Calculated properties

| Crystal | System | Theory | Nearest-neighbor Al-Ni distance (shortest) [Å] | Minimum Al-Al distance [Å] | Solute-induced expansion normal to the boundary (relative to the clean boundary) [Å] |
|---|---|---|---|---|---|
| CsCl-type NiAl Σ3 (111)[1-10] symmetric tilt boundary with Al replacing Ni | GB solute coverage = 1.76 atoms nm⁻² | DFT-r2SCAN | 2.26 | 2.57 | 0.08 |